Crystal & Symmetry & Theory & Result \\
\hline
V3CoNi2Si3 (101) surface & Pnma & r2SCAN meta-GGA & work function 4.25 eV \\
Zr5C4Sb & R-3m & r2SCAN meta-GGA & shear modulus 78 GPa; Young's modulus 203 GPa \\
Mg2Ta2O5 & P-1 & r2SCAN meta-GGA & formation energy -2.72 eV per atom \\
CaMnFeHfO6 & P2_1 & HSE06 hybrid DFT & calculated least direct gap 2.32 eV \\
Lu2SnO4 & P-1 & r²SCAN+rVV10 & volume 15.3 Å³ per atom \\
Ca3RhBi3 & C2/m & r2SCAN meta-GGA & formation energy -0.76 eV per atom \\
perovskite YVO3 & Pnma & r²SCAN+U & bulk modulus 198 GPa \\
InGa3Se6 & P1 & r²SCAN+rVV10 & volume 25.9 Å³ per atom \\